First-principles data

Mg4Ag3Bi (R-3m) was studied in r²SCAN, where its absorption of a small sphere in water (400 to 700 nm) equals 14 μm²/μm³ and its absorption of a small sphere in water (700 to 1350 nm) equals 4.2 μm²/μm³.
Within r²SCAN, Pd6Ga2As (P-62m) is found to have a states at the Fermi level per eV per atom of its element (Pd 4d) of 0.23, a states at the Fermi level per eV per atom of its element (Ga 4s) of 0.093, a states at the Fermi level per eV per atom of its element (Ga 4p) of 0.33, a states at the Fermi level per eV per atom of its element (As 4s) of 0.066 and a states at the Fermi level per eV per atom of its element (As 4p) of 0.47.
hexagonal Y3NiPt2Sn3 (P-62m, No. 189) was studied in r²SCAN, where its energy of formation equals -1.05 eV per atom.
orthorhombic Mn5Fe3 (Cmmm, No. 65) was studied in r²SCAN, where its unscreened plasma energy of free electrons equals 2.98 eV, its least unscreened plasma energy over polarisations equals 2.60 eV, its lowest plasmon equals 8.38 eV, its plasmonic quality −ε1/ε2 at 633 nm equals 0.05, its sunlight absorbed by an opaque piece equals 40 % and its daylight through a 10 nm film equals 16 %.
Within r2SCAN+U+rVV10, triclinic MnMo2O8 (P-1, No. 2) is found to have a shear modulus of 34.8 GPa, a Young's modulus of 82.6 GPa, a Poisson ratio of 0.19, a density of 4.50 g/cm³, a hydrostatic bulk modulus of 28.1 GPa and a universal anisotropy index of 4.8.
hexagonal Cs2K3AuP2 (P63/mmc, No. 194) was studied in r2SCAN+rVV10 shifted to the HSE06 gap, where its theoretical onset above band gap equals 0.48 eV, its onset of direct absorption at 10 per μm equals 1.76 eV, its direct absorption at 589 nm equals 25 per μm and its efficiency of an ideal solar cell 0.5 μm thick by direct absorption equals 20.6 %.
Within r2SCAN + spin-orbit coupling, trigonal CsKCeF6 (P-31c, No. 163) is found to have a r2SCAN gap with the coupling of 3.39 eV.
triclinic AgCr2O6 (P-1, No. 2) was studied in r2SCAN+U, where its electrons per atom (filled shells, Ag 4d) equals 9.7, its band centre from the valence band top (filled shells, Ag 4d) equals -2.39 eV, its electrons per atom (filled shells, Cr 3d) equals 3.9, its band centre from the valence band top (filled shells, Cr 3d) equals -5.04 eV, its electrons per atom (filled shells, O 2p) equals 4.7 and its band centre from the valence band top (filled shells, O 2p) equals -4.22 eV.
Within r²SCAN, RuAsTe (P21/c) is found to have an electron mass (along b) of 0.52 m_e, an electron mass (at 31° from a) of 0.57 m_e and an electron mass (at 31° from the normal to the ab plane) of 1.9 m_e.
Within r2SCAN+rVV10, rhombohedral La5BiSb4 (R-3m, No. 166) is found to have a permittivity at 633 nm (ε1) of 9.5 and a permittivity at 633 nm (ε2) of 9.2.
KAlBr4 (Pnna) was studied in r2SCAN+rVV10, where its energy above hull equals 0.0 meV/atom, its cohesive energy equals 3.34 eV/atom and its density equals 3.29 g/cm³.
cubic Sr2Ca6Pt (Fm-3m, No. 225) was studied in r²SCAN, where its energy of formation equals -0.28 eV per atom.
rhombohedral Na3TeO3F3 (R3, No. 146) was studied in r²SCAN, where its energy above hull equals 38 meV/atom, its cohesive energy equals 3.77 eV/atom, its density equals 3.76 g/cm³ and its formation energy with spin-orbit coupling equals -2.098 eV/atom.
Within r²SCAN, Y2FeAuC (P4/mmm) is found to have an interband ε2 (3 eV) of 9.1 and an interband ε2 (5 eV) of 6.6.
Within r2SCAN+rVV10, rhombohedral Ba8NSe3S3 (R-3m, No. 166) is found to have an energy of formation of -2.02 eV per atom.
BaPdO3 (P63cm) was studied in r²SCAN, where its electron density of states mass equals 6.4 m_e, its effective density of conduction states at 300 K equals 4.1e+20 per cm³, its distance to the next conduction band equals 0.00 eV, its hole mass equals 4.0 m_e, its hole density of states mass equals 8.6 m_e and its effective density of valence states at 300 K equals 6.3e+20 per cm³.
orthorhombic Sc4CP2 (Pbam, No. 55) was studied in r²SCAN, where its magnetisation equals 0.11 T and its spin polarisation at Fermi level equals 3 %.
tetragonal Sc4SiTe3 (I4/mmm, No. 139) was studied in r²SCAN, where its bulk modulus equals 68 GPa.
monoclinic K6Cd2O5 (Cm, No. 8) was studied in r²SCAN, where its mean electron mass equals 0.52 electron masses.
TaCoAl2 (P4/mmm) was studied in r²SCAN, where its theoretical band gap equals 0.00 eV.
rhombohedral Ag3AuO2 (R-3m, No. 166) was studied in r²SCAN, where its field gradient Vzz (Ag) equals -20.1 ×10²¹ V/m², its field gradient's asymmetry (Ag) equals 0.06, its field gradient Vzz (O) equals 3.17 ×10²¹ V/m², its field gradient's asymmetry (O) equals 0.00, its quadrupole coupling size (O) equals 1.96 MHz and its highest NQR line (O) equals 0.589 MHz.
trigonal RbTlS (P3m1, No. 156) was studied in r2SCAN+rVV10, where its band centre from the valence band top (filled shells, S 3p) equals -1.38 eV.
orthorhombic BaSrPt2Ga4 (Amm2, No. 38) was studied in r²SCAN, where its mean Bader charge (Ba) equals 1.23 e, its mean Bader charge (Sr) equals 1.40 e, its mean Bader charge (Pt) equals -1.48 e and its mean Bader charge (Ga) equals 0.08 e.
Within r2SCAN+rVV10, orthorhombic La4SbP2 (Cmcm, No. 63) is found to have a band centre from the Fermi level (filled shells, Sb 5p) of -2.38 eV, an electrons per atom (filled shells, P 3p) of 3.7 and a band centre from the Fermi level (filled shells, P 3p) of -2.61 eV.